Crystal; Space group; Case; Functional; Remark; Result
aminated monoclinic HfO2(001), with 3.8 bridging NH2 and 3.8 bridging OH per nm², then modified (added HCl: 0.9 per nm²); -; recoil ejection of Cl from the surface, kick along the outward normal to the Cl atom, which has 1 Cl-Hf bond to the surface and lies 0.25 Å below the highest atom, 1.06 nm² cell at 0 K; HSE06 on r2SCAN geometries; not checked against measurements; neutral Cl removal energy at frozen geometry 5.47 eV
AlSb; F-43m; Sb-on-Al substitution in the Sb core of the 30° partial dislocation (Shockley type), Burgers vector 1/6⟨112⟩, line along ⟨110⟩, glide plane (111), core structure: glide set, with its core atoms paired along the line, one defect per 17.5 Å of line; r²SCAN; "not checked against measurements; includes the potential of a charged line, which depends on the cell"; ε(0/-2) − E_VBM,bulk at the core 0.67 eV
tetragonal rutile O2Sn; -; Tc dopant on a Sn site (Tc_{Sn}), N↑ − N↓ equivalent to 1 μB at q = +2 and 2 μB at q = +1; DD-r2SCAN; -; "double donor level (2+/+) above E_v 1.12 eV; double donor level (2+/+) below E_c 2.87 eV"
amorphous InGaO_x (In/Ga = 1/2); -; "O atom (bonded to 1 In and 2 Ga; 3.98 Å from the defect) at an O vacancy holding one H (charge -1; as H on metal; the missing O was bonded to 2 In and 2 Ga; nearest metals In at 1.8 Å, Ga at 2.0 Å, In at 2.1 Å, Ga at 2.5 Å and Ga at 3.7 Å)"; r²SCAN; "not checked against measurements; a learned potential made the glass; metals trap two of the electrons, and in HSE06 such forms are almost never as stable as charge +1; without the cell's charged background, about 0.2 eV higher per unit of positive charge; with the core hole its sign may differ"; "initial-state contribution to the O 1s binding energy shift from the average over O atoms in the defect-free film -0.24 eV; O 1s binding energy shift in the initial-state approximation, relative to the same atom without the defect -0.07 eV"